compound  space group  case  method  remark  result
*HCOOH + *F → *HCOO + *HF on W(110)  -  -  harmonic transition-state theory on r2SCAN+rVV10//rev-vdW-DF2  the same calculation in rev-vdW-DF2 missed its lab check on barriers  lg(kf/s⁻¹) at 200 °C, site-normalised, unit coverages 8.8; lg(kf/s⁻¹) at 300 °C, site-normalised, unit coverages 9.8; lg(kf/s⁻¹) at 400 °C, site-normalised, unit coverages 10.6
gaseous IrCl3(NH2)  -  name: amidotrichloroiridium  ωB97M-V//ωB97X-D3(BJ)  -  energy change of the cation on relaxation from the neutral geometry -0.91 eV
tetragonal zirconium(IV) oxide  -  Pb(Zr)  DD-RSH-CAM  spin-orbit coupling matters here, and is left out  (0/-2) thermodynamic transition level above the valence band edge 3.63 eV; (0/-2) thermodynamic transition level below the conduction band edge 3.04 eV
molecular H2 at an interstitial site in a-In-Zn-O (In:Zn atomic ratio 2:1)  -  mean over sites beside voids  HSE06 (relaxed in HSE06) + transition-state theory with r2SCAN prefactors  a learned potential made the glass; not checked against measurements; only 4 of 8 sites gave a value  common logarithm of the H2 → M–H + hydroxyl hop rate per second over the lowest barrier, q = 0, 100 °C 5.7; common logarithm of the H2 → M–H + hydroxyl hop rate per second over the lowest barrier, q = 0, 250 °C 7.5; common logarithm of the H2 → M–H + hydroxyl hop rate per second over the lowest barrier, q = 0, 400 °C 8.4
Si4O5N2 on Si(001)  -  Si atom (bonded to 2 O at 1.61 to 1.62 Å, 1 N at 1.83 Å and 1 Si at 2.33 Å; 2.3 Å from the defect's centre; 0.9 Å into the amorphous Si4O5N2 from the interface) at interstitial H (charge +1; 1.7 Å into the amorphous Si4O5N2 from the interface) in a stack  PBEsol ΔSCF on HSE06 geometries  atoms' shifts narrowly missed their lab check; one small model of the interface; the frozen core made Si's shifts 12% too large in test molecules; includes this model's interface dipole  BE(Si 2p) − mean BE(Si 2p inside defect-free Si) 2.81 eV; Si 2p initial-state shift with respect to the average binding energy in the interior of the silicon without the defect 1.66 eV; final-state relaxation part of the Si 2p chemical shift vs. the average line inside defect-free silicon 1.15 eV
CH3CH(CH3)NCHCHNC(CH2)CH3 adsorbed on Ni-terminated δ-Ni2Si(100) (axes b < a < c)  -  -  detailed balance with unit sticking on optB88-vdW//rev-vdW-DF2  the same calculation in rev-vdW-DF2 missed its lab check on binding energies  base-10 logarithm of the desorption rate constant in s⁻¹ at 200 °C -10.0; base-10 logarithm of the desorption rate constant in s⁻¹ at 300 °C -4.6; base-10 logarithm of the desorption rate constant in s⁻¹ at 400 °C -0.8
a-SiO2 with an OH site density of 4.1 sites/nm²  -  reaction O-H* + HfCp(NMe2)3 → O-Hf(C5H5)(NMe2)2* + HNMe2 (HfCp(NMe2)3 = (cyclopentadienyl)tris(dimethylamido)hafnium) at a full inhibitor layer of benzotriazole (bound by benzotriazole + OH* → C6H4N3* + H2O; 2.1 per nm²), less one molecule per cell,, 1.45 nm² surface unit cell  ωB97M-V//r2SCAN+rVV10  not checked against measurements; one patch of a glass that a learned potential made; the reference layer relaxed to a lower form; the slab has a lower form  reaction energy to the adsorbed products, relative to the separated reactants -1.90 eV; energy of the separated products relative to the separated reactants -1.56 eV
gas-phase ion-pair formation e⁻ + SiH2Ph → SiH2⁻ + Ph⁺ + e⁻  -  -  PBE0-D3(BJ)//ωB97X-D3(BJ)  not checked against measurements  Eth (thermochemical, 0 K) 10.41 eV
the gas-phase dissociative ionization e⁻ + SeH(NCO) → Se(NCO)⁺ + H + 2 e⁻  -  -  PBE0-D3(BJ)//ωB97X-D3(BJ)  not checked against measurements  Eth (thermochemical, 0 K) 11.88 eV
gas-phase ion-pair formation e⁻ + YEtCl2 → YCl2⁻ + C2H5⁺ + e⁻  -  -  ωB97M-V//ωB97X-D3(BJ)  not checked against measurements  Eth (thermochemical, 0 K) 9.26 eV
bare GaN(10-10)  -  etch step CH3F(g) → CH3 (on 1 N) + F (on 1 Ga) (CH3F breaking its C-F bond), 0.99 nm² cell  HSE06-D3(BJ)//r2SCAN+rVV10  not checked against measurements  Ea (from the adsorbed state) 1.46 eV; E(TS) − E(separated reactants) 0.88 eV; ΔE‡_rev 3.77 eV
the gas-phase dissociation Ni(EtCp)F → NiF + EtCp  -  -  B2GP-PLYP-D3(BJ)//ωB97X-D3(BJ)  not checked against measurements  D_0 3.14 eV
clean Cu(111)  -  reaction RuO4 → RuO3* + O*, 0.88 nm² surface unit cell  RPBE//r2SCAN+rVV10  r2SCAN+rVV10 missed its lab check on barriers; a higher saddle may lie on the way  activation barrier relative to the adsorbed state 0.74 eV; apparent barrier (transition state vs. separated reactants) -0.23 eV
fluorinated m-HfO2(-111) slab with F coverage of 18.3 nm⁻²  -  one impact of a neutral 25 eV H atom, incident along the normal, on a line that passes 1.14 Å from F 1.0 Å above the top and 1.30 Å from Hf 0.5 Å below the top, slab at 0 K  r2SCAN molecular dynamics  not checked against measurements; the slab is thin for this impact; one trajectory, not a mean  number of unhealed bond breaks in the slab 0.00
Mo2N (dimolybdenum nitride)  No. 141  Cu(Mo), Δμi ≤ 0 and vacancy E_f ≥ 0 as the only bounds on the rich limits, no limits from other compounds  optB86b-vdW on r2SCAN geometries  not checked against measurements; the host's order may not be its lowest; the perfect host can distort, which makes this less sure; may not be converged with the cell's size  E_sol(Cu), Mo-rich, μ_Cu = E_bulk(Cu) 0.34 eV; E_sol(Cu), N-rich, μ_Cu = E_bulk(Cu) 0.09 eV
a-TiO2 with an OH site density of 4.1 sites/nm²  -  bis(ethylcyclopentadienyl)ruthenium adsorbed on a full inhibitor layer of 3-hexyne (bound by hexyne + H* → C6H11*; 2.7 per nm²), 1.46 nm² surface unit cell  HSE06-D3(BJ)//r2SCAN+rVV10  not checked against measurements; one patch of a glass that a learned potential made  molecular adsorption energy (negative if bound) -0.70 eV